First-principles data

The (010) surface of CdHg4SeTe4 (Imm2) (9.1 Å film) was studied in PET-OMAD-S (machine-learned potential), where its γ_surf equals 0.2 J/m^2.
Within r2SCAN+SOC, a (11-20) slab of WRaF6 (R-3m) (3.8 Å thin film) is found to have a γ_surf of 0.3 J/m^2.
Within HISS, a (110) slab of Zr4HfC5 (I4/mmm) (4.7 Å thin film) (remark: doubtful: it includes the strain energy of another functional's geometry) is found to have a γ_surf of 1.8 J/m^2.
Within DFT-r2SCAN, a (010) slab of AlBiTe3 (P21/m) (8.3 Å thin film) (remark: doubtful: it includes the strain energy of another functional's geometry) is found to have a γ_surf of 0.2 J/m^2.
Within DFT-HSE06, a (110) slab of Ga5CuTi4 (P4/m) (8.8 Å thin film) (remark: doubtful: it includes the strain energy of another functional's geometry) is found to have a γ_surf of 2.2 J/m^2.
Within PET-OMat-S (machine-learned potential), a (11-20) slab of Al4Co2Rh (R-3m) (10.2 Å thin film) is found to have a γ_surf of 1.8 J/m^2.
Within vdW-DF2, a (11-20) slab of GaIn3N4 (R-3m) (6.4 Å thin film) (remark: doubtful: it includes the strain energy of another functional's geometry) is found to have a γ_surf of 0.8 J/m^2.
A (110) slab of AlRh2Mg (P4/mmm) (8.5 Å thin film) was studied in r2SCAN+SOC, where its γ_surf equals 2.1 J/m^2.
Within DFT-r2SCAN, the (100) surface of Ba2Rh (P42/mnm) (10.7 Å film) is found to have a γ_surf of 0.4 J/m^2.
Within DFT-HSE06, a (11-20) slab of CuMgAs (P63mc) (4.1 Å thin film) (remark: doubtful: it includes the strain energy of another functional's geometry) is found to have a γ_surf of 0.9 J/m^2.
A (110) slab of ZnBeS2 (I-42d) (7.2 Å thin film) was studied in LDA+U (remark: doubtful: it includes the strain energy of another functional's geometry), where its γ_surf equals 0.7 J/m^2.
Within r2SCAN+D3(BJ), a (010) slab of ThK4O4 (C2/m) (3.7 Å thin film) (remark: doubtful: it includes the strain energy of another functional's geometry) is found to have a γ_surf of 0.6 J/m^2.